First-principles data

r2SCAN on r2SCAN+rVV10 geometries gives a Ga atom (bonded to 3 C, and to O of the surface) of intact adsorbed GaEt3 on β-Si3N4(0001) with 6.0 OH and 6.0 NH per nm² (coverage 0.67 per nm²) (remark: the surface is metastable, as it has a lower form) a Bader charge on Ga in the ground state of 1.28 e, a final-state Bader charge of Ga, including the core-hole charge of 1.54 e and a Bader electrons gained by the adsorbate upon core-hole creation (overestimates the charge transfer) of 0.10. r2SCAN meta-GGA gives the (Ga_Zr–Ga_Zr) defect complex in monoclinic ZrO2 (space group P2_1/c, monoclinic) (charge 0, atom: Ga with 6 O at 1.88 to 2.40 Å, part of the defect) a ground-state Bader charge of Ga of 1.97 e.